DFT results

Crystal, System, Method, Remark, Closest bonding distance of adsorbate Ni to surface Cu [angstrom]
bis(1-dimethylamino-2-methyl-2-propoxo)nickel adsorbed on bare Cu(111), "molecular adsorption, coverage 0.67 nm⁻²", vdW-DF2, "partly dissociated, with a bond stretched by over 18%", 2.52